Calculations on WNi9Ga2 in P4/mmm with the Boltzmann equation for a metal (r²SCAN, scaled by Ziman's formula, with PBEsol's spin-orbit correction) yield a phonon-limited resistivity at 77 K from the Ziman formula (r2SCAN, including any spin-orbit correction) of 3.07 μΩ cm. Calculations on L-Mg2NF with DFT-HSE06 yield a BTE-calculated a-axis lattice thermal conductivity κ_L at T = 300 K at the HSE06 level of 16.67 W/(m K), a lattice thermal conductivity κ_b at 300 K from HSE06 BTE calculations of 16.67 W/(m K), a c-axis lattice thermal conductivity at 300 K from the Boltzmann transport equation with HSE06 of 12.00 W/(m K), a phonon mean free path at which the normalized cumulative κ_L reaches 0.5 (BTE with HSE06, T = 300 K) of 74.0 nm, an isotropic average of κ_l at 300 K in the absence of isotopic disorder (HSE06 Boltzmann transport calculation) of 15.41 W/(m K) and a fraction of the scattering of heat-carrying phonons arising from four-phonon (4ph) processes in an HSE06 Boltzmann transport calculation at 300 K of 15.8 %. Calculations on YTiB4 in P6/mmm with DFT-r2SCAN yield a magnetic moment of 0.00 μ_B/atom. Calculations on Zr6Fe16Si7 in I4/mmm with r²SCAN, at 300 K with vibrations yield an equilibrium volume at 300 K (r2SCAN + phonons) of 13.78 A^3/atom. Calculations on Ag2CdSiO4 in I-4 with DFT-HSE06 yield a computed energy gap of 1.24 eV. Calculations on beta-Ca2SiO4 in P21/c (temperature: 300) with Boltzmann equation in r²SCAN yield an orientationally averaged κ_lat at 300 K from r2SCAN of 2.88 W/(m K), a lowest principal lattice thermal conductivity at 300 K from the phonon Boltzmann equation with r2SCAN force constants of 2.58 W/(m K), a lattice thermal conductivity anisotropy ratio κ_max/κ_min at 300 K (BTE, r2SCAN) of 1.31, a mean relative phonon linewidth at 300 K (BTE, r2SCAN) of 2.69 % and a fractional contribution of intermode tunnelling to κ_ph at T = 300 K from the phonon Boltzmann equation in r2SCAN of 23.61 %. With DFT-r2SCAN, we obtain for MgSnN2 in Pna21 a hydrostatic piezoelectric coefficient d_h of 1.1 pC/N, a minimum principal piezoelectric strain coefficient for a field along the polar axis of -4.3 pC/N, a maximum shear piezoelectric coefficient of 11.2 pC/N and a maximum thickness-shear mode (TSM) coupling k² of 9.1 %. Calculations on Ba2SrY2Cu2PtO10 in C2/m (temperature: 300) with Boltzmann equation in the hybrid HSE06 (remark: without scattering by spins) yield a directionally averaged HSE06 κ_L at 300 K of 3.18 W/(m K), a lattice contribution to the thermal conductivity at 300 K, minimized over direction (Boltzmann equation, HSE06 hybrid functional) of 2.43 W/(m K) and a κ_ph anisotropy ratio (max/min, 300 K, HSE06-BTE) of 1.49. Calculations on Hf2SiSe2 in R-3m with r²SCAN+rVV10 yield a heat of formation of -1.14 eV/atom. With r²SCAN+rVV10, we obtain for the (110) facet of KInSe2 in I-42d a surface energy σ of 0.45 J/m^2. Calculations on the (100) surface of Ti2ReHg in Fm-3m with r²SCAN+rVV10 yield a surface energy σ of 2.44 J/m^2. Calculations on ordered Rb0.25Na0.75Hg in Pmma with DFT-r2SCAN yield a shear modulus of 7 GPa and a Young modulus of 17 GPa. Calculations on TiAlGe in Cmcm with DFT-r2SCAN yield a shear modulus of 84 GPa and a Young modulus of 203 GPa. With DFT-r2SCAN, we obtain for AcB6 in Pm-3m a heat of formation of -0.61 eV/atom. Calculations on cubic Mg2Ge with DFT-r2SCAN yield an optical dielectric constant calculated with r2SCAN of 12.95. Experimentally, Mg2Ge (Fm-3m) has an electronic permittivity of 13.9. Calculations on Ca2BeSi2O7 in P-421m with DFT-r2SCAN yield a density of 3.12 g/cm^3, an energy above the lowest-energy combination of other phases of -11 meV atom⁻¹ and a cohesive energy of the solid of 6.32 eV/atom. In the lab, Ca2BeSi2O7 (P-421m) shows a density of 3.03 g/cm³ (gugiaite). With r²SCAN+U, we obtain for LuCuO3 in Pnma a r2SCAN+U phonon thermal conductivity in the a direction at 300 K from Boltzmann transport theory of 5.01 W/(m K), a b-axis lattice thermal conductivity κ_l at T = 300 K from Boltzmann transport theory at the r²SCAN+U level of 10.16 W/(m K), a r²SCAN+U Boltzmann transport lattice thermal conductivity κ_lat along [001] at 300 K of 6.19 W/(m K), a maximum directional κ_L at 300 K from the r2SCAN+U phonon Boltzmann transport equation of 10.16 W/(m K), a MFP above which phonons contribute half of κ_L at 300 K from the Boltzmann transport equation with r²SCAN+U of 31.4 nm and a κ_l,avg (300 K, isotopically pure, BTE, r²SCAN+U) of 7.17 W/(m K). With DFT-r2SCAN, we obtain for NaSmS2 in R-3m a κ_lat along the a axis at 300 K from the phonon Boltzmann equation in r2SCAN of 4.49 W/(m K), a lattice thermal cond. κ_latt ∥ b (T = 300 K, r2SCAN, Boltzmann eq.) of 4.49 W/(m K), a phonon thermal conductivity along the c axis at 300 K from r2SCAN Boltzmann transport calculations of 1.88 W/(m K), a phonon mean free path at 50% cumulative lattice thermal conductivity at 300 K (BTE, r2SCAN) of 19.1 nm, a lattice contribution to the thermal conductivity at 300 K (directional average, single isotope per element, r2SCAN + BTE) of 3.71 W/(m K) and a 4-phonon to total scattering rate ratio for heat-carrying modes (phonon BTE, r2SCAN, 300 K) of 10.0 %. Calculations on double perovskite La2NiTiO6 with r²SCAN+U, quasi-harmonic to first order yield an α_V/3 (300 K, r2SCAN+U) of 7.7 ×10⁻⁶ K⁻¹, a linear expansion coefficient α averaged over 300–1000 K using r2SCAN with a Hubbard U correction of 8.99 ×10⁻⁶ K⁻¹, a r2SCAN+U Grüneisen parameter γ at 300 K of 1.37 and an αK_T at 300 K from r²SCAN+U of 3.76 MPa/K. Calculations on CaGd4O7 in P-1 with DFT-r2SCAN yield a heat of formation of -3.60 eV/atom. Calculations on Y5HfN5 in C2/m (element: N) with a learned potential, harmonic, on a structure that the potential relaxed and DFT didn't yield a lowest Γ-point optical phonon frequency from a machine-learned potential (negative if imaginary) of 94 cm⁻¹, a highest zone-centre mode wavenumber from an ML force field neglecting LO/TO splitting of 507 cm⁻¹, a lowest phonon frequency at cell-doubling wavevectors from a machine-learning potential (negative if imaginary) of 72 cm⁻¹, a largest imaginary phonon frequency from a machine-learning potential (given as negative, 0 if none) of 0 cm⁻¹, a maximum phonon frequency (machine-learning potential) of 528 cm⁻¹ and a mean phonon frequency ⟨ω⟩ (MLIP) of 291 cm⁻¹. With evGW0, we obtain for Ag3SbO4 in P41 a computed energy gap of 1.28 eV. With DFT-r2SCAN, we obtain for CaGeO3 wollastonite a computed Kane energy at the minimum direct band gap of 0.52 eV. With r²SCAN+rVV10, we obtain for AgCd2InSe4 in I-42m a density of 5.65 g/cm^3, an energy above the lowest-energy combination of other phases of 1 meV atom⁻¹ and a cohesive energy of the solid of 3.01 eV/atom. With DFT-r2SCAN, we obtain for V4W3Al in Pmmm a second-highest principal plasma energy divided by the highest of 0.74, a solar absorptance of a flat surface of 37 %, a daylight transmittance at a film thickness of 10 nm of 18 %, a quasi-static Q_LSPR (−ε_1/ε_2) at 633 nm of 0.15, a R(633 nm) of 60 % and a variation of reflectance R with polarisation at 633 nm of 4 points. With DFT-HSE06, we obtain for CuCd2InS4 in I-42m a computed energy gap of 1.50 eV. Calculations on Y3SnSe2 in P-3m1 with DFT-r2SCAN yield a width of the spectral range with hyperbolic behavior of 0.00 eV, a CIE 1976 a,b chroma of 4, a lightness in CIE L*a*b* colour space of 65.7, a CIELAB a* of 4, a b* component in CIE L*a*b* color space of -1 and a minimum plasma energy over polarizations of 2.70 eV. With DFT-r2SCAN, we obtain for Mg2IrAl in P63/mmc a bulk modulus B of 103 GPa. Calculations on Ag2ZnSnTe4 in I-42m with DFT-r2SCAN yield a magnetic moment of 0.00 μ_B/atom. Calculations on CrB-type ScSi in Cmcm with DFT-r2SCAN yield a square root of the Fermi-surface average of v_F² of 4.84 10⁵ m/s, an ω_p,a of 2.37 eV, a plasma energy along the b direction of 2.92 eV and a plasma frequency for light polarized along c of 5.92 eV. Calculations on TiMoN2 in P63/mmc with DFT-HSE06 yield a density of 7.48 g/cm^3 and an energy above the lowest-energy combination of other phases of 237 meV atom⁻¹. Calculations on Ba3Hf2O7 in I4/mmm with DFT-r2SCAN yield an optical dielectric constant calculated with r2SCAN of 4.16.